| crystal | symmetry | theory | result |
|---|---|---|---|
| Y4AsS3 | I4/mmm | DFT (r2SCAN) | mean net atomic charge of Y from Bader analysis 1.76 e; mean net atomic charge of As from Bader analysis -2.02 e; mean net atomic charge of S from Bader analysis -1.67 e |
| Rb2BeBr4 | P2_1/m | r2SCAN+rVV10 | mean net atomic charge of Rb from Bader analysis 0.85 e; mean net atomic charge of Be from Bader analysis 1.69 e; mean net atomic charge of Br from Bader analysis -0.85 e |
| Mg5CuGa4 | P4/mmm | DFT (r2SCAN) | mean net atomic charge of Mg from Bader analysis 1.54 e; mean net atomic charge of Cu from Bader analysis -1.71 e; mean net atomic charge of Ga from Bader analysis -1.50 e |
| Nd2CoPtO6 | P21/c | r2SCAN+U | mean net atomic charge of Nd from Bader analysis 2.22 e; mean net atomic charge of Co from Bader analysis 1.41 e; mean net atomic charge of Pt from Bader analysis 1.50 e; mean net atomic charge of O from Bader analysis -1.23 e |